{"formula": "4H-CSi", "case": "substitutional niobium on the carbon site (NbC), on the 2a site with 4 Si neighbours at a mean 1.89 Å", "xc": "HSE", "distance from the Nb atom to its nearest neighbour, C (charge +3) [Å]": 2.23, "displacement of the Nb atom from the lattice site (charge +3) [Å]": 1.03, "distance from the Nb atom to its nearest neighbour, C (charge +2) [Å]": 2.28, "displacement of the Nb atom from the lattice site (charge +2) [Å]": 0.96, "distance from the Nb atom to its nearest neighbour, C (charge +1) [Å]": 2.28, "displacement of the Nb atom from the lattice site (charge +1) [Å]": 0.97}